DFT results

At the r²SCAN+D3(BJ)+SOC level, AsCuRb5Sb (R3m, rhombohedral) shows a calculated smallest direct gap of 1.253 eV.
At the DFT (LDA) level, FN3O2S (Cc, monoclinic) shows a calculated smallest direct gap of 4.319 eV.